DFT results

process CuH(g) + e⁻ → Cu⁺(g) + H(g) + 2e⁻; ωB97M-V//ωB97X-D3(BJ) (remark: not checked against measurements); thermochemical reaction threshold ΔE(0 K) 10.46 eV
gas-phase dissociative electron attachment e⁻ + Mo(NtBu)2(NMe2)2 → Mo(NtBu)(NMe2)2 + NtBu⁻; B2GP-PLYP-D3(BJ)//ωB97X-D3(BJ) (remark: not checked against measurements; a ground state's spin is unsure); thermochemical reaction threshold ΔE(0 K) 5.05 eV
gas-phase dissociative electron attachment e⁻ + HfCp2Br → HfCp2 + Br⁻; r2SCAN-D4//ωB97X-D3(BJ) (remark: not checked against measurements; a ground state's spin is unsure); thermochemical reaction threshold ΔE(0 K) 1.46 eV
gas-phase dissociative ionization e⁻ + Cu(acac)(CNMe) → Cu(CNMe) + acac⁺ (rearranged) + 2 e⁻, CNMe: methyl isocyanide, acac: acetylacetonato; B2GP-PLYP-D3(BJ)//ωB97X-D3(BJ) (remark: not checked against measurements); thermochemical reaction threshold ΔE(0 K) 12.99 eV
gas-phase electron-impact dissociative ionization HCO + e⁻ → O⁺ + CH + 2e⁻; PBE0-D3(BJ)//ωB97X-D3(BJ) (remark: not checked against measurements); thermochemical reaction threshold ΔE(0 K) 22.21 eV
the gas-phase dissociative ionization e⁻ + Si(NH2)(OMe)2 → Si(OMe)2⁺ + NH2 + 2 e⁻; PBE0-D3(BJ)//ωB97X-D3(BJ) (remark: not checked against measurements); thermochemical reaction threshold ΔE(0 K) 10.95 eV
gas-phase dissociative ionization e⁻ + BMe(AsH3) → B(AsH3) + CH3⁺ + 2 e⁻; ωB97M-V//ωB97X-D3(BJ) (remark: not checked against measurements; a ground state's spin is unsure); thermochemical reaction threshold ΔE(0 K) 13.62 eV
gas-phase dissociative ionization e⁻ + SnH2Me → SnH2 + CH3⁺ + 2 e⁻; PBE0-D3(BJ)//ωB97X-D3(BJ) (remark: not checked against measurements); thermochemical reaction threshold ΔE(0 K) 11.75 eV